DFT results

When Be4 O3 S1 in Imma is calculated with HSE (remark: doubtful: the cell and its end members may not have kept one structure), the excess enthalpy over a mechanical mixture of P42/mnm BeO and P42/mnm BeS is 226.4 meV atom⁻¹.